{"compound": "LiTl(IO3)4", "space_group": "P-1", "method": "r²SCAN+rVV10", "I–O nearest-neighbor distance [angstrom]": 1.80, "Li–O nearest-neighbor distance [angstrom]": 2.09, "Tl–O nearest-neighbor distance [angstrom]": 2.21}
{"compound": "Sc5CaS6", "space_group": "#12", "method": "DFT-r2SCAN", "resistivity × MFP, worst axis [×10⁻¹⁶ Ω m²]": 19.3}
{"compound": "Nb2BP", "space_group": "#194", "method": "DFT-r2SCAN", "ratio of absorption cross-section to particle volume for a small sphere suspended in water at wavelengths of 400 to 700 nm [μm²/μm³]": 11, "ratio of absorption cross-section to particle volume for a small sphere suspended in water at wavelengths of 700 to 1350 nm [μm²/μm³]": 4.7}
{"compound": "IrRbF6", "space_group": "#166", "method": "DFT-HSE06", "theoretical energy gap [eV]": 2.0}